Calculated properties

1. Zr3S2TeSe3 (P1): r2SCAN+D3(BJ) calculated band gap E_g 0.53 eV
2. Ba4SnF10 (I4/m, No. 87): HSE06 hybrid DFT calculated band gap E_g 6.02 eV
3. Ca2RuH6 (Fm-3m, No. 225): HSE12s calculated band gap E_g 4.16 eV
4. Ca3Mg2Zn2, (100) surface slab, thickness: approx. 11 Å, indexing: ordered cell: HSE06 hybrid DFT calculated band gap E_g 0.00 eV
5. Hf2Zr2VN5 (C2/m, No. 12): HISS calculated band gap E_g 0.00 eV
6. Sc2CuGe2 (C2/m, No. 12): HSE06 hybrid DFT calculated band gap E_g 0.00 eV
7. InP, (100) surface slab, ~14 Å thick: r2SCAN meta-GGA calculated band gap E_g 1.48 eV
8. Ru5Ir6Co(0 0 1) surface (Immm, No. 71), 17.0 Å thick layer: r2SCAN+rVV10 calculated band gap E_g 0.00 eV
9. Ti2BN(0 0 1) surface (Cmcm, No. 63), 9.0 Å thick layer: GGA-PBEsol calculated band gap E_g 0.00 eV
10. InYZn (P-62m, No. 189): r2SCAN meta-GGA calculated band gap E_g 0.00 eV
11. RbCuTe3(0 0 1) surface (C2/c, No. 15), 11.5 Å thick layer: r2SCAN+SOC calculated band gap E_g 0.00 eV
12. SiSn(0 0 1) surface (Pnnm, No. 58), H-terminated 10.6 Å slab: HSEsol calculated band gap E_g 1.71 eV